low-density a-InGaZnO4 (ρ = 4.75 g/cm³), O atom (bonded to 1 In and 2 Ga; 3.09 Å from the defect) at interstitial H (charge -1; as a hydroxyl; nearest metals Ga at 2.5 Å, Zn at 2.7 Å, In at 2.8 Å, In at 3.1 Å and In at 3.1 Å) by r²SCAN (remark: not checked against measurements; a learned potential made the glass; metals trap two of the electrons, and in HSE06 such forms are almost never as stable as charge +1; includes a lasting rearrangement of the glass; without the cell's charged background, about 0.2 eV higher per unit of positive charge; with the core hole its sign may differ) → initial-state ΔBE(O 1s) vs. the O mean in the defect-free film -0.04 eV, initial-state oxygen 1s core-electron binding energy minus that of the same atom without the defect 0.30 eV